{"formula": "an O vacancy with added H and OH near the interface of nitrided SiO2 on the polar faces of 4H-SiC", "case": "0.9 Å into the amorphous SiO2 from interface 1, the Si face, (0001), of 4H-SiC against nitrided SiO2", "xc": "TASK", "remark": "one site in one model; shallow levels aren't counted; a lower structure may be missing", "stable charge with the Fermi level at the VBM of 4H-SiC [e]": 2, "stable charge with the Fermi level at the CBM of 4H-SiC [e]": 0.00}
{"formula": "interstitial C atom close to the interface between Al2O3 and 4H-SiC(0001)", "case": "4.4 Å from the C-face 4H-SiC (000-1) interface (interface 2) into the amorphous Al2O3, (1 Al + 2 O) bonded at q = +2, (3 Al + 1 O) bonded at q = -2", "xc": "HISS", "remark": "one site in one model; shallow levels aren't counted; includes a wider rearrangement of the stack; the defect moves or rebonds away from this site", "stable charge with the Fermi level at the VBM of 4H-SiC [e]": 2, "stable charge with the Fermi level at the CBM of 4H-SiC [e]": -2}